crystal, system, method, remark, result
free-standing (101) slab of polar orthorhombic (Pca21) Hf0.5Zr0.5O2 with 8 cation layers, "polarization along the c axis, alternating Hf/Zr layers, coverage of 5 H2O per 37 Å² on each surface", r2SCAN+rVV10, not checked against measurements; includes the effect of the field from its faces' net charge, "surface excess energy per unit area relative to the parent crystal and gaseous H2O at 0 K, averaged over both sides -0.672 J/m^2; energy above the monoclinic bulk (space group P21/c), with H2O referenced to the free molecule at 0 K -154.2 meV per cation"
a free-standing (100) film of 3 cation layers cut from tetragonal (P42/nmc) ZrO2, "indexed on a 3.6 × 3.6 × 5.2 Å cell, bare", r2SCAN+rVV10, "not checked against measurements; the film left that phase as it relaxed, and what it became depends on the search", slab energy in excess of the bulk crystal divided by the total area of both surfaces 1.603 J/m^2; ΔE_tot w.r.t. the bulk P21/c phase 1308.5 meV per cation; absolute difference in E_vac between the top and bottom surfaces 0.09 eV
a free-standing (001) film of 6 cation layers cut from polar orthorhombic (Pca21) HfO2, "polar axis c, at +3% biaxial strain, bare, faces named by its polarization as cut", PBEsol on r2SCAN+rVV10 geometries, "not checked against measurements; the film left that phase as it relaxed, and what it became depends on the search", "surface excess energy per unit area, averaged over both sides and referenced to the equally strained crystal 1.337 J/m^2; energy with respect to strain-free monoclinic bulk (P21/c) 526.1 meV per cation; E_vac at the face with positive polarisation charge referenced to E_vac at the face with negative polarisation charge 0.00 eV"